Computed values

r2SCAN meta-GGA gives HfO$_2$:Er (Pca2₁, 6.25% cation-site substitution, 1.56% of O sites vacant for charge balance) (zero stress, single Hf$_{30}$Er$_2$O$_{63}$ SQS, homogeneous polarization switching via the tetragonal phase) (remark: not checked against measurements; the tetragonal structure is distorted) a switching barrier E$_b$ of 65.9 meV per formula unit, an E$_{reversed}$ − E$_{initial}$ (dopants fixed in place) of 15.5 meV per formula unit and a P$_s$ along c (ΔP/2) of 47.7 μC/cm2. HSE06 on r2SCAN+rVV10 geometries predicts that Pca2₁ ZrO$_2$ with 6.25% Sr on cation sites and compensating vacancies on 3.12% of O sites, dopants filling adjacent cation planes perpendicular to the b axis in turn (homogeneous switching, Pca2_1 → Pbcm → Pca2_1 with O crossing the cation planes, stress-free Zr$_{30}$Sr$_2$O$_{62}$ cell) (remark: not checked against measurements) has a switching barrier E$_b$ of 190.6 meV per formula unit. GGA-PBEsol gives Hf$_{0.5}$Zr$_{0.5}$O$_2$:La (Pca2₁, 6.25% cation-site substitution, 1.56% of O sites vacant for charge balance) ((111) film, equibiaxial strain +1%, one SQS realization (Hf$_{15}$Zr$_{15}$La$_2$O$_{63}$), lowest unconstrained path found for polarization switching in 32 f.u.) (remark: not checked against measurements; may be too low) a switching barrier E$_b$ of 27.6 meV per formula unit. HSE06 on r2SCAN+rVV10 geometries predicts that polar orthorhombic (Pca21) Hf0.5Zr0.5O2 with Y on 6.25% of the cation sites and compensating vacancies on 1.56% of the O sites ((111) film at 0% biaxial strain, one quasi-random Hf15Zr15Y2O63 cell, uniform polarization reversal with the polar and spacer layers swapping roles) (remark: not checked against measurements) has a switching barrier E$_b$ of 45.8 meV per formula unit. GGA-PBEsol predicts that Y-doped polar orthorhombic (Pca2_1) Hf$_{0.5}$Zr$_{0.5}$O$_2$ with Y on 6.25% of cation sites, compensating vacancies on 1.56% and uncompensated vacancies on 3.12% of the O sites (stress-free, one Hf$_{15}$Zr$_{15}$Y$_2$O$_{61}$ SQS, homogeneous ferroelectric reversal, oxygen shifting across the cation planes via the Pbcm phase) (remark: not checked against measurements) has a switching barrier E$_b$ of 143.7 meV per formula unit, an E$_{reversed}$ − E$_{initial}$ (dopants fixed in place) of 15.4 meV per formula unit and a P$_s$ along c (ΔP/2) of 66.1 μC/cm2. r2SCAN+rVV10 gives wurtzite Ga0.75Sc0.25N with B on 8.33% of the cation sites (stress-free, one quasi-random Ga32Sc12B4N48 cell, lowest unconstrained path found for polarization reversal in 48 formula units) (remark: not checked against measurements) a switching barrier E$_b$ of 77.3 meV per formula unit. HSE06 on r2SCAN+rVV10 geometries predicts that wurtzite-structure Al$_{0.83}$Sc$_{0.17}$N with 12.5% of its cation sites occupied by Gd (zero pressure, single Al$_{34}$Sc$_8$Gd$_6$N$_{48}$ SQS realization, uniform (no nucleation or domain walls) switching through the layered hexagonal structure) (remark: not checked against measurements) has a switching barrier E$_b$ of 160.9 meV per formula unit. HSE06 on r2SCAN+rVV10 geometries gives HfO$_2$:B (Pca2₁, 12.5% cation-site substitution, 3.12% of O sites vacant for charge balance) (zero stress, single Hf$_{28}$B$_4$O$_{62}$ SQS, homogeneous polarization switching via the tetragonal phase) (remark: not checked against measurements; the tetragonal structure is no minimum here, so the path may pass by others) a switching barrier E$_b$ of 110.8 meV per formula unit. HSE06 on r2SCAN+rVV10 geometries gives wurtzite GaN with Sc on 41.7% of the cation sites (stress-free, one quasi-random Ga28Sc20N48 cell, uniform polarization reversal through the layered hexagonal structure) (remark: not checked against measurements) a switching barrier E$_b$ of 145.5 meV per formula unit. GGA-PBEsol gives polar Pca2₁ HfO$_2$ with cation-site fractions of 12.5% Y and 12.5% Nb (stress-free, one Hf$_{24}$Y$_4$Nb$_4$O$_{64}$ SQS, homogeneous ferroelectric reversal, oxygen shifting across the cation planes via the Pbcm phase) (remark: not checked against measurements) a switching barrier E$_b$ of 142.6 meV per formula unit, an E$_{reversed}$ − E$_{initial}$ (dopants fixed in place) of 0.7 meV per formula unit and a P$_s$ along c (ΔP/2) of 67.4 μC/cm2. r2SCAN+rVV10 predicts that polar orthorhombic (Pca21) Hf0.5Zr0.5O2 with Ba on 6.25% of the cation sites and compensating vacancies on 3.12% of the O sites (stress-free, one quasi-random Hf15Zr15Ba2O62 cell, lowest unconstrained path found for polarization reversal in 32 formula units) (remark: not checked against measurements; the path passes a structure below both polar states) has a switching barrier E$_b$ of 22.2 meV per formula unit. GGA-PBEsol gives ZrO$_2$:Lu (Pca2₁, 12.5% cation-site substitution, 3.12% of O sites vacant for charge balance) (fully relaxed, one Zr$_{28}$Lu$_4$O$_{62}$ SQS, lowest unconstrained polarization switching pathway found for 32 f.u.) (remark: not checked against measurements) a switching barrier E$_b$ of 6.3 meV per formula unit. DFT-LDA gives wurtzite Al0.67Sc0.33N with Be on 6.25% of the cation sites and compensating vacancies on 2.08% of the N sites (stress-free, one quasi-random Al29Sc16Be3N47 cell, uniform polarization reversal through the layered hexagonal structure) (remark: not checked against measurements) a switching barrier E$_b$ of 60.0 meV per formula unit, an E$_{reversed}$ − E$_{initial}$ (dopants fixed in place) of 28.4 meV per formula unit and a P$_s$ along c (ΔP/2) of 103.0 μC/cm2. r2SCAN+rVV10 gives wurtzite AlN co-doped with Ti on 4.17% of cation sites and C on 4.17% of anion sites (fully relaxed, one Al$_{46}$Ti$_2$C$_2$N$_{46}$ SQS, lowest unconstrained polarization switching pathway found for 48 f.u.) (remark: not checked against measurements) a switching barrier E$_b$ of 90.7 meV per formula unit. r2SCAN+rVV10 gives polar orthorhombic (Pca21) HfO2 with La on 12.5% of the cation sites, Ti on 6.25% of the cation sites and compensating vacancies on 3.12% of the O sites (stress-free, one quasi-random Hf26La4Ti2O62 cell, lowest unconstrained path found for polarization reversal in 32 formula units) (remark: not checked against measurements; the polar phase is strongly distorted; its saddle is one of uniform reversal) a switching barrier E$_b$ of 19.3 meV per formula unit. DFT-LDA predicts that Zn$_{0.67}$Mg$_{0.33}$O (wurtzite), Y content 4.17% of cation sites, compensating cation vacancies 2.08% of cation sites (zero pressure, single Zn$_{29}$Mg$_{16}$Y$_2$O$_{48}$ SQS realization, uniform (no nucleation or domain walls) switching through the layered hexagonal structure) (remark: not checked against measurements) has a switching barrier E$_b$ of 32.6 meV per formula unit and an E$_{reversed}$ − E$_{initial}$ (dopants fixed in place) of 0.7 meV per formula unit. HSE06 on r2SCAN+rVV10 geometries gives polar orthorhombic (Pca21) Hf0.5Zr0.5O2 with Co on 6.25% of the cation sites and compensating vacancies on 3.12% of the O sites (stress-free, one quasi-random Hf15Zr15Co2O62 cell, uniform polarization reversal with the polar and spacer layers swapping roles) (remark: not checked against measurements) a switching barrier E$_b$ of 46.9 meV per formula unit. r2SCAN meta-GGA gives w-GaN with 6.25% O on the anion sublattice and 2.08% compensating vacancies on the cation sublattice (mechanically free, Ga$_{47}$N$_{45}$O$_3$ cell, homogeneous polarity inversion along the layered hexagonal pathway) (remark: not checked against measurements) a switching barrier E$_b$ of 456.7 meV per formula unit and an E$_{reversed}$ − E$_{initial}$ (dopants fixed in place) of 0.0 meV per formula unit. DFT-LDA predicts that wurtzite-structure AlN with 33.3% of its cation sites occupied by Gd ((0001) film, equibiaxial strain -2%, one SQS realization (Al$_{32}$Gd$_{16}$N$_{48}$), lowest unconstrained path found for polarization switching in 48 f.u.) (remark: not checked against measurements) has a switching barrier E$_b$ of 27.5 meV per formula unit. r2SCAN+rVV10 gives polar orthorhombic (Pca21) Hf0.5Zr0.5O2 ((001) film at 0% biaxial strain, one quasi-random Hf16Zr16O64 cell, lowest unconstrained path found for polarization reversal in 32 formula units) (remark: not checked against measurements) a switching barrier E$_b$ of 35.5 meV per formula unit. GGA-PBEsol gives Pca2₁ Hf$_{0.5}$Zr$_{0.5}$O$_2$ with 6.25% Ge on the cation sites ((111) film, equibiaxial strain +1%, one SQS realization (Hf$_{15}$Zr$_{15}$Ge$_2$O$_{64}$), lowest unconstrained path found for polarization switching in 32 f.u.) (remark: not checked against measurements; the saddle is unconfirmed) a switching barrier E$_b$ of 17.0 meV per formula unit. HSE06 on r2SCAN+rVV10 geometries predicts that wurtzite AlN with Ge on 12.5% of the cation sites and compensating vacancies on 4.17% of the cation sites (stress-free, one quasi-random Al40Ge6N48 cell, uniform polarization reversal through the layered hexagonal structure) (remark: not checked against measurements) has a switching barrier E$_b$ of 225.2 meV per formula unit. GGA-PBEsol gives wurtzite-structure Al$_{0.67}$Sc$_{0.33}$N with 2.08% of its cation sites occupied by Y (fully relaxed, one Al$_{31}$Sc$_{16}$YN$_{48}$ SQS, lowest unconstrained polarization switching pathway found for 48 f.u.) (remark: not checked against measurements) a switching barrier E$_b$ of 59.3 meV per formula unit. HSE06 on r2SCAN+rVV10 geometries gives polar orthorhombic (Pca21) ZrO$_2$ ((111) film, biaxial strain ε = -3%, uniform switching, oxygen passing through the cation planes via the Pbcm structure) (remark: not checked against measurements) a switching barrier E$_b$ of 133.9 meV per formula unit. HSE06 on r2SCAN+rVV10 geometries gives polar o-phase HfO$_2$ with Zr replacing 25% of the cations plane by plane, in adjacent cation planes normal to its b axis (stress-free Hf$_{24}$Zr$_8$O$_{64}$ supercell, uniform polarization switching with interchange of the polar and nonpolar layers) (remark: not checked against measurements; may be too low, as this method's own top may lie elsewhere; another path to the same state is lower) a switching barrier E$_b$ of 49.6 meV per formula unit. r2SCAN meta-GGA gives Pca2₁ Hf$_{0.5}$Zr$_{0.5}$O$_2$ with 6.25% Ti on the cation sites ((111) film, equibiaxial strain -3%, one SQS realization (Hf$_{15}$Zr$_{15}$Ti$_2$O$_{64}$), lowest unconstrained path found for polarization switching in 32 f.u.) (remark: not checked against measurements; the path passes a structure below both polar states) a switching barrier E$_b$ of 17.7 meV per formula unit. GGA-PBEsol predicts that polar orthorhombic (Pca2_1) Hf$_{0.5}$Zr$_{0.5}$O$_2$, Gd on 12.5% of cation sites, Si on 6.25% of cation sites, compensating O vacancies on 3.12% of O sites (stress-free, one Hf$_{13}$Zr$_{13}$Gd$_4$Si$_2$O$_{62}$ SQS, homogeneous ferroelectric reversal, oxygen shifting across the cation planes via the Pbcm phase) (remark: not checked against measurements; a more distorted form of the stress-free polar phase is lower) has a switching barrier E$_b$ of 168.0 meV per formula unit, an E$_{reversed}$ − E$_{initial}$ (dopants fixed in place) of 30.7 meV per formula unit and a P$_s$ along c (ΔP/2) of 71.4 μC/cm2. GGA-PBEsol predicts that wurtzite AlN with Ca on 8.33% of the cation sites and Ta on 4.17% of the cation sites (stress-free, one quasi-random Al42Ca4Ta2N48 cell, uniform polarization reversal through the layered hexagonal structure) (remark: not checked against measurements) has a switching barrier E$_b$ of 151.7 meV per formula unit, an E$_{reversed}$ − E$_{initial}$ (dopants fixed in place) of 2.8 meV per formula unit and a P$_s$ along c (ΔP/2) of 124.6 μC/cm2. HSE06 on r2SCAN+rVV10 geometries predicts that wurtzite-structure AlN with 25% of its cation sites occupied by Sc ((0001) film, equibiaxial strain -3%, one SQS realization (Al$_{36}$Sc$_{12}$N$_{48}$), lowest unconstrained path found for polarization switching in 48 f.u.) (remark: not checked against measurements) has a switching barrier E$_b$ of 80.4 meV per formula unit. GGA-PBEsol predicts that Hf$_{0.5}$Zr$_{0.5}$O$_2$:Dy (Pca2₁, 6.25% cation-site substitution, 1.56% of O sites vacant for charge balance) (zero external stress, one special quasi-random Hf$_{15}$Zr$_{15}$Dy$_2$O$_{63}$ cell, domain-wall-free switching with interchange of the spacer and polar layers) (remark: not checked against measurements) has a switching barrier E$_b$ of 46.1 meV per formula unit, an E$_{reversed}$ − E$_{initial}$ (dopants fixed in place) of 17.0 meV per formula unit and a P$_s$ along c (ΔP/2) of 49.0 μC/cm2. HSE06 on r2SCAN+rVV10 geometries predicts that HfO$_2$:Mg (Pca2₁, 3.12% cation-site substitution, 1.56% of O sites vacant for charge balance) (film orientation (001), biaxial strain -2%, one Hf$_{31}$MgO$_{63}$ SQS, switching path: uniform, via tetragonal) (remark: not checked against measurements) has a switching barrier E$_b$ of 63.7 meV per formula unit. HSE06 on r2SCAN+rVV10 geometries predicts that polar Pca2₁ Hf$_{0.5}$Zr$_{0.5}$O$_2$ with cation-site fractions of 3.12% Sc and 3.12% Ta (zero stress, single Hf$_{15}$Zr$_{15}$ScTaO$_{64}$ SQS, homogeneous polarization switching via the tetragonal phase) (remark: not checked against measurements) has a switching barrier E$_b$ of 59.1 meV per formula unit.